First-principles data

r2SCAN gives Ti2Ag in I4/mmm a lowest optical phonon at the zone centre (negative if imaginary) of 128.9 cm⁻¹.

GFN1-xTB (tight binding) predicts that trigonal GeSi3 in P3m1, no. 156 has a lowest optical phonon at the zone centre (negative if imaginary) of 77.05 cm⁻¹.

Experimentally, unstrained SiO2 (quartz, P3121) has a refractive index of 1.552 (single crystal, at 515 nm) and a size of the birefringence of 0.009 (approximate value). Experimentally, unstrained SiO2 (α-quartz, P3121) has an electronic permittivity of 2.4. PBEsol predicts that α-quartz SiO2 in P3_121, no. 152 (+1.2% biaxial strain parallel to (0001)) has a lowest optical phonon at the zone centre (negative if imaginary) of 113.4 cm⁻¹, a mean electronic relative permittivity of 2.450, a long-wavelength refractive index (mean over directions) of 1.565 and a birefringence (extraordinary less ordinary index) of 0.006.

PET-OMAD-S (machine-learned potential) gives monoclinic PdPtGe in Pm, no. 6 a lowest optical phonon at the zone centre (negative if imaginary) of 58.80 cm⁻¹.